With r²SCAN on HSE06 geometries, we obtain for Sb_{Si}–S_{Si} in diamond cubic elemental silicon (space group Fd-3m) (charge 0, spin 1/2, about C3v symmetry, nucleus: Si with 4 Si at 2.35 to 2.37 Å, 3.75 Å from the atom with the most spin, mean of 6 alike) (remark: the cell is far too small for this state) a net spin on the atom (in its Voronoi cell) of 0.013 electrons.